{"compound": "SnHgCu2Te2Se2", "space_group": "C2", "system": "n-type conduction", "method": "r²SCAN+SOC", "remark": "The undoped crystal's own electrons and holes change the coefficient by 10 μV/K or more up to 10¹⁹ per cm³ at 300 K, up to 10¹⁹ at 600 K and up to 10²⁰ at 900 K, and the second set's often at heavier doping and lower temperature too. Those values hang on the overlap, and on giving electrons and holes the same relaxation time. r2SCAN can close a real gap. HSE06 gives these bands a gap of 0.27 eV", "Seebeck coefficient α for a doping density of 1e+18/cm³ at 600 K [μV K⁻¹]": -71, "Seebeck coefficient α for a doping density of 1e+19/cm³ at 600 K [μV K⁻¹]": -86, "Seebeck coefficient α for a doping density of 1e+20/cm³ at 600 K [μV K⁻¹]": -95}